DFT results

According to r²SCAN, orthorhombic BaNb₂O₆(1 3 0) surface [C222₁] has a surface energy of 1.00 J/m2.
According to r²SCAN, the (311) surface of Ta7Ru16Al9 [Fm-3m] has a surface energy of 3.22 J/m2.
According to r²SCAN+rVV10, orthorhombic KCuSnTe₂(0 0 1) surface [Pnma] has a surface energy of 0.26 J/m2.
According to r²SCAN+rVV10, orthorhombic GaAl₃N₄(1 1 0) surface [Pmn2₁] has a surface energy of 2.56 J/m2.